DFT results

Hf2Ga3 [Fdd2], r2SCAN-relaxed structure, c < a < b by r²SCAN => G/A (ballistic) across (111) 0.451 ×10¹⁵ S/m²
LuPd2Ge [Pnma], r2SCAN-optimized geometry, lattice parameters a > b > c by HSE06 => G/A (ballistic) across (111) 0.212 ×10¹⁵ S/m²
ScGe2 [Cmcm], r2SCAN structure, axes c < a < b by r²SCAN => G/A (ballistic) across (111) 0.625 ×10¹⁵ S/m²
Ba2Pd [Pnma], structure optimized with r2SCAN, axes chosen so that c > a > b by GGA-PBEsol => G/A (ballistic) across (111) 0.220 ×10¹⁵ S/m²
Lu2CoGa8 [P4/mmm], r2SCAN structure by HSE06 => G/A (ballistic) across (001) 0.351 ×10¹⁵ S/m², G/A (ballistic) across (100) 0.600 ×10¹⁵ S/m², G/A (ballistic) across (110) 0.626 ×10¹⁵ S/m², G/A (ballistic) across (101) 0.579 ×10¹⁵ S/m², G/A (ballistic) across (111) 0.611 ×10¹⁵ S/m²
YOsB2 [Pnma], structure optimized with r2SCAN, axes chosen so that c > a > b by HSE06 => G/A (ballistic) across (001) 0.157 ×10¹⁵ S/m², G/A (ballistic) across (100) 0.195 ×10¹⁵ S/m², G/A (ballistic) across (010) 0.161 ×10¹⁵ S/m², G/A (ballistic) across (110) 0.179 ×10¹⁵ S/m², G/A (ballistic) across (101) 0.167 ×10¹⁵ S/m², G/A (ballistic) across (011) 0.162 ×10¹⁵ S/m²
TaPd2 [Immm] by LAK (remark: not checked against measurements) => G/A (ballistic) across (001) 0.493 ×10¹⁵ S/m², G/A (ballistic) across (100) 0.911 ×10¹⁵ S/m², G/A (ballistic) across (010) 0.881 ×10¹⁵ S/m², G/A (ballistic) across (110) 0.893 ×10¹⁵ S/m², G/A (ballistic) across (101) 0.896 ×10¹⁵ S/m², G/A (ballistic) across (011) 0.829 ×10¹⁵ S/m²
Y3Cu4Ge4 [Immm], r2SCAN-relaxed structure, a < b < c by GGA-PBEsol => G/A (ballistic) across (001) 0.186 ×10¹⁵ S/m², G/A (ballistic) across (100) 0.290 ×10¹⁵ S/m², G/A (ballistic) across (010) 0.222 ×10¹⁵ S/m², G/A (ballistic) across (110) 0.289 ×10¹⁵ S/m², G/A (ballistic) across (101) 0.287 ×10¹⁵ S/m², G/A (ballistic) across (011) 0.226 ×10¹⁵ S/m²
LaMg2Cu9 [P63/mmc], after r2SCAN structural relaxation by LAK => G/A (ballistic) across (0001) 0.540 ×10¹⁵ S/m², G/A (ballistic) across (10-10) 0.359 ×10¹⁵ S/m², G/A (ballistic) across (11-20) 0.367 ×10¹⁵ S/m², G/A (ballistic) across (10-11) 0.385 ×10¹⁵ S/m²
B2 MgAg [Pm-3m] by LAK (remark: not checked against measurements) => G/A (ballistic) across (001) 0.794 ×10¹⁵ S/m², G/A (ballistic) across (110) 0.798 ×10¹⁵ S/m², G/A (ballistic) across (111) 0.850 ×10¹⁵ S/m², orientation-averaged ballistic conductance per unit area 0.813 ×10¹⁵ S/m²
LuIrGe [Pnma], structure optimized with r2SCAN, axes chosen so that c > a > b by r²SCAN => G/A (ballistic) across (111) 0.234 ×10¹⁵ S/m²
Lu3Ir3Ga8 [Immm], r2SCAN-relaxed structure, a < b < c by LAK => G/A (ballistic) across (001) 0.253 ×10¹⁵ S/m², G/A (ballistic) across (100) 0.416 ×10¹⁵ S/m², G/A (ballistic) across (010) 0.355 ×10¹⁵ S/m², G/A (ballistic) across (110) 0.410 ×10¹⁵ S/m², G/A (ballistic) across (101) 0.404 ×10¹⁵ S/m², G/A (ballistic) across (011) 0.341 ×10¹⁵ S/m²
YPt2Si [Pnma], r2SCAN-optimized geometry, lattice parameters a > b > c by GGA-PBEsol => G/A (ballistic) across (111) 0.316 ×10¹⁵ S/m²
Hg2Cd [I4/mmm], after r2SCAN structural relaxation by r²SCAN (remark: the lattice has imaginary phonons at 295 K in one or more functionals) => G/A (ballistic) across (001) 0.721 ×10¹⁵ S/m², G/A (ballistic) across (100) 0.590 ×10¹⁵ S/m², G/A (ballistic) across (110) 0.592 ×10¹⁵ S/m², G/A (ballistic) across (101) 0.641 ×10¹⁵ S/m², G/A (ballistic) across (111) 0.621 ×10¹⁵ S/m²
SrNi4Sn2 [I4/mcm], after r2SCAN structural relaxation by GGA-PBEsol => G/A (ballistic) across (001) 0.589 ×10¹⁵ S/m², G/A (ballistic) across (100) 0.417 ×10¹⁵ S/m², G/A (ballistic) across (110) 0.412 ×10¹⁵ S/m², G/A (ballistic) across (101) 0.555 ×10¹⁵ S/m², G/A (ballistic) across (111) 0.513 ×10¹⁵ S/m²
RhSi [Pnma], r2SCAN structure, axes b < a < c by r2SCAN + SOC => G/A (ballistic) across (111) 0.315 ×10¹⁵ S/m²
Mo2BC [Cmcm], r2SCAN-relaxed structure, c < a < b by LAK (remark: the lattice has imaginary phonons at 295 K in one or more functionals) => G/A (ballistic) across (001) 0.771 ×10¹⁵ S/m², G/A (ballistic) across (100) 0.792 ×10¹⁵ S/m², G/A (ballistic) across (010) 0.415 ×10¹⁵ S/m², G/A (ballistic) across (110) 0.785 ×10¹⁵ S/m², G/A (ballistic) across (101) 0.760 ×10¹⁵ S/m², G/A (ballistic) across (011) 0.763 ×10¹⁵ S/m²
NiCuSb2 [P-3m1] by HSE06 (remark: not checked against measurements) => G/A (ballistic) across (0001) 0.533 ×10¹⁵ S/m², G/A (ballistic) across (10-10) 0.681 ×10¹⁵ S/m², G/A (ballistic) across (11-20) 0.691 ×10¹⁵ S/m², G/A (ballistic) across (10-11) 0.624 ×10¹⁵ S/m², orientation-averaged ballistic conductance per unit area 0.631 ×10¹⁵ S/m²
Ni2ZnGe [Fm-3m] by GGA-PBEsol (remark: not checked against measurements) => G/A (ballistic) across (001) 1.06 ×10¹⁵ S/m², G/A (ballistic) across (110) 1.04 ×10¹⁵ S/m², G/A (ballistic) across (111) 1.05 ×10¹⁵ S/m², orientation-averaged ballistic conductance per unit area 1.05 ×10¹⁵ S/m²
D8m W5Si3, after r2SCAN structural relaxation by HSE06 => G/A (ballistic) across (001) 0.397 ×10¹⁵ S/m², G/A (ballistic) across (100) 0.463 ×10¹⁵ S/m², G/A (ballistic) across (110) 0.442 ×10¹⁵ S/m², G/A (ballistic) across (101) 0.427 ×10¹⁵ S/m², G/A (ballistic) across (111) 0.435 ×10¹⁵ S/m²
LuNi [Pnma], crystal structure from r²SCAN, cell edges b, c, a in order of increasing length by LAK => G/A (ballistic) across (001) 0.382 ×10¹⁵ S/m², G/A (ballistic) across (100) 0.558 ×10¹⁵ S/m², G/A (ballistic) across (010) 0.640 ×10¹⁵ S/m², G/A (ballistic) across (110) 0.662 ×10¹⁵ S/m², G/A (ballistic) across (101) 0.461 ×10¹⁵ S/m², G/A (ballistic) across (011) 0.556 ×10¹⁵ S/m²
LuPdGa [Pnma], structure optimized with r2SCAN, axes chosen so that c > a > b by GGA-PBEsol => G/A (ballistic) across (001) 0.404 ×10¹⁵ S/m², G/A (ballistic) across (100) 0.610 ×10¹⁵ S/m², G/A (ballistic) across (010) 0.570 ×10¹⁵ S/m², G/A (ballistic) across (110) 0.619 ×10¹⁵ S/m², G/A (ballistic) across (101) 0.553 ×10¹⁵ S/m², G/A (ballistic) across (011) 0.535 ×10¹⁵ S/m²
LiPd2Sn [Fm-3m], after r2SCAN structural relaxation by HSE06 (remark: the lattice has imaginary phonons at 295 K in one or more functionals) => G/A (ballistic) across (001) 0.904 ×10¹⁵ S/m², G/A (ballistic) across (110) 0.895 ×10¹⁵ S/m², G/A (ballistic) across (111) 0.916 ×10¹⁵ S/m²
LuRhSn [P-62m], after r2SCAN structural relaxation by r2SCAN + SOC => G/A (ballistic) across (0001) 0.476 ×10¹⁵ S/m², G/A (ballistic) across (10-10) 0.350 ×10¹⁵ S/m², G/A (ballistic) across (11-20) 0.350 ×10¹⁵ S/m², G/A (ballistic) across (10-11) 0.470 ×10¹⁵ S/m²